Calculated properties

With r2SCAN, we obtain for tetragonal Hf2Ni3Zn (P4mm) an absorption of a small sphere in water (400 to 700 nm) of 8.8 μm²/μm³ and an absorption of a small sphere in water (700 to 1350 nm) of 5.2 μm²/μm³.